Calculated properties

Within r²SCAN, CrAmS₃ (space group Pnma) is found to have a centroid of the occupied S 3p PDOS (E_F = 0) of -3.03 eV.
Within r²SCAN, dipotassium hexafluorotitanate (space group P3̄m1) is found to have an avg. Bader charge (K) of 0.91 e, an avg. Bader charge (Ti) of 2.53 e and an avg. Bader charge (F) of -0.73 e.
Within r²SCAN, CaFe₂Si₂ (space group I4/mmm) is found to have a formation energy of -0.35 eV/atom.
La2MgGe2 (space group P4/mbm) was studied in r²SCAN, where its La 5d PDOS at E_F (states/eV/La atom) equals 0.58, its La 4f PDOS at E_F (states/eV/La atom) equals 0.040, its Ge 4s PDOS at E_F (states/eV/Ge atom) equals 0.002 and its Ge 4p PDOS at E_F (states/eV/Ge atom) equals 0.10.
LiYPt₂Ga₂ (space group P3̄m1) was studied in r²SCAN, where its shortest Pt–Ga bond length equals 2.51 Å, its shortest Li–Ga bond length equals 2.77 Å and its shortest Y–Pt bond length equals 3.08 Å.
Within r2SCAN+U+rVV10 shifted to the HSE06 gap, MoO(HSO₄)(SO₄) (space group P2₁/c) is found to have a static refractive index n(0) of 1.83, an optical permittivity ε_opt of 3.34, an index of refraction at 589 nm of 1.87, a Δn(λ → ∞) of 0.088, a 589 nm birefringence of 0.093 and an Abbe's number of 25.
RaCe2MnS5 (space group I4/mcm) was studied in r²SCAN, where its shortest Mn–S bond length equals 2.34 Å, its shortest Ce–S bond length equals 2.81 Å and its shortest Ra–S bond length equals 3.45 Å.
ordered Mg₀.₅Zn₀.₅Se₀.₅S₀.₅ (space group R3m) was studied in r²SCAN, where its average atomic basin volume of magnesium from Bader analysis equals 6.5 Å3, its average atomic basin volume of zinc from Bader analysis equals 14.4 Å3, its average atomic basin volume of selenium from Bader analysis equals 34.5 Å3 and its average atomic basin volume of sulfur from Bader analysis equals 35.8 Å3.
SrMoN₃ (space group P1) was studied in r²SCAN, where its Mo 4d orbital occupancy per atom equals 3.9, its normalized first moment of the occupied Mo 4d projected density of states about the VBM equals -4.13 eV, its N 2p orbital occupancy per atom equals 4.0 and its normalized first moment of the occupied N 2p projected density of states about the VBM equals -3.28 eV.
Within r²SCAN, La₂CoP (space group Amm2) is found to have a perceptual lightness L* of 73, an a* of 0.00, a b* value of 5 and a CIELAB chroma C* of 5.
Within r²SCAN, PrMnB₄ (space group Pbam) (remark: metallic, and in good metals electrons carry most of the heat) is found to have a ratio of bulk to shear moduli (K/G) of 1.03, a longitudinal elastic wave velocity (v_l) of 7.80 km s⁻¹, a transverse sound velocity of 5.07 km s⁻¹, a mean sound velocity v_m of 5.56 km s⁻¹, a Debye characteristic temperature of 751 K and a κ_L,min of 2.1 W/mK.
Within r²SCAN, BaCe₂AgS₅ (space group I4/mcm) is found to have an effective mass of conduction electrons within the a–b plane of 10 m₀.
Within r²SCAN, Cs₄PbU₃O₁₂ (space group Im3̄m) is found to have a V_zz at the Cs nucleus of 7.27 ×10²¹ V/m², a quadrupole asymmetry parameter for cesium of 0.00, a size of the Cs NMR quadrupolar coupling C_Q of 0.603 MHz, a highest-frequency Cs NQR line of 0.129 MHz, a V_zz at the Pb nucleus of 0.00 ×10²¹ V/m² and a V_zz at the U nucleus of 32.4 ×10²¹ V/m².
Within r²SCAN, Nb₃Ni₂ (space group I4/mmm) is found to have a Drude plasma energy ħΩ_p of 4.87 eV, a root-mean-square Fermi velocity of 4.07 ×10⁵ m/s, a ρ·λ of 9.18 ×10⁻¹⁶ Ω m², a lowest Drude plasma frequency of 3.45 eV, a largest principal plasma frequency of 5.44 eV and a product of resistivity and electron mean free path along the most favourable axis of 7.31 ×10⁻¹⁶ Ω m².
Within r²SCAN, NdMnGe (space group P4/nmm) is found to have a shortest Mn–Ge bond length of 2.64 Å and a shortest Nd–Ge bond length of 3.12 Å.
Within HSE, Ca₂LaTaN₄ (space group Pmn2₁) is found to have a computed lowest direct bandgap of 3.20 eV, a computed band gap in the presence of spin-orbit coupling of 3.19 eV and a computed minimum direct band gap with spin-orbit coupling of 3.19 eV.
Within r2SCAN+rVV10, Y₄CuTeSe₂ (space group P2/m) is found to have a cell volume per atom of 25.0 Å3/atom.
Mg₁₄CrVO₁₆ (space group Pmmm) was studied in r2SCAN+U, where its effective hole mass along the crystallographic c axis equals 0.95 m₀ and its hole effective mass along the a axis equals 2.6 m₀.
Within r²SCAN, Gd2CuO4 (space group Cmce) is found to have an energy offset ΔE to the next same-spin valence band of 0.49 eV.
La₂Rh₃CuSn₄ (space group P4̄m2) was studied in r²SCAN, where its cell volume per atom equals 21.9 Å3/atom.
tin oxalate (space group C2/c) was studied in r2SCAN+rVV10, where its elastic constant C11 equals 55.5 GPa, its elastic constant C12 equals 15.8 GPa, its elastic constant C13 equals 9.6 GPa, its elastic constant C22 equals 25.8 GPa, its elastic constant C23 equals 14.5 GPa and its elastic constant C33 equals 39.5 GPa.
Within r²SCAN, Tl2PaTaO6 (space group Fm-3m) is found to have a formation energy of -2.69 eV/atom.
Within r²SCAN, Ag2Ta4O11 (space group R-3c) is found to have an Ag 4d orbital occupancy per atom of 9.9, a normalized first moment of the occupied Ag 4d projected density of states about the VBM of -1.10 eV, a Ta 5d orbital occupancy per atom of 2.3, a normalized first moment of the occupied Ta 5d projected density of states about the VBM of -4.48 eV, an O 2p orbital occupancy per atom of 4.9 and a normalized first moment of the occupied O 2p projected density of states about the VBM of -3.10 eV.
Within r2SCAN+rVV10, EuLu₂Te₄ (space group P2/m) is found to have a Drude plasma energy ħΩ_p of 0.48 eV, a root-mean-square Fermi velocity of 1.82 ×10⁵ m/s, a ρ·λ of 602 ×10⁻¹⁶ Ω m², a lowest Drude plasma frequency of 0.17 eV, a largest principal plasma frequency of 0.57 eV and a product of resistivity and electron mean free path along the most favourable axis of 454 ×10⁻¹⁶ Ω m².